First-principles data

formula & space group & method & E$_{form}$ [eV per atom] & lab value \\
\hline
UMn$_{4}$P$_{2}$ & P4$_{2}$/mnm & PBE & -0.6 & - \\
CuCoO(AsO$_{4}$) & C2/c & r²SCAN+U & -1.2 & - \\
yttrium borate & P2$_{1}$2$_{1}$2$_{1}$ & r2SCAN & -3.3 & - \\
CeRuGe & P4/nmm & r2SCAN & -0.7 & - \\
RbAu$_{3}$O$_{2}$ & P-3m1 & PBE & -0.4 & - \\
Ra2NdFeO5 & P21/c & r²SCAN+U & -2.8 & - \\
Co$_{6}$Pt & R-3 & r2SCAN & 0.0 & - \\
Cs2Li2(O2)(OH)2 & Immm & r2SCAN & -1.4 & - \\
OsVF$_{8}$ & C2/m & r²SCAN+U & -2.4 & - \\
Si(NH$_{3}$)H$_{2}$I$_{2}$ & Pmn2$_{1}$ & r²SCAN+D4 & -0.3 & - \\
Rb$_{3}$I & Pm-3m & rev-vdW-DF2 & -0.6 & - \\
BaH2 & Fm-3m & r2SCAN & -0.6 & BaH2 (Pnma): formation enthalpy -42.7 kcal/mol, or -0.617 eV/atom (298 K) \\